First-principles data

rVV10 run on HfSe₃ (No. 11), Co(Se) (site 1 of 3), substituted fraction x = 1/24 (remark: doubtful) finished: substitutional energy = 1.12 eV
HSE06 run on Cr2In4Se7S (Cm) (remark: doubtful: it includes the strain energy of another functional's geometry) finished: formation energy referenced to the Imma phases of CrIn₂Se₄ and CrIn₂S₄ = 5.683 meV per atom
PET-OMat-S (machine-learned potential) run on Sc₄PdCu₂Ga (No. 166) finished: mean atomic volume = 18.0 Å³/atom
HSE06 run on SrRhGa₃ (No. 107) (remark: doubtful: it includes the strain energy of another functional's geometry) finished: ΔE_f = -0.61 eV per atom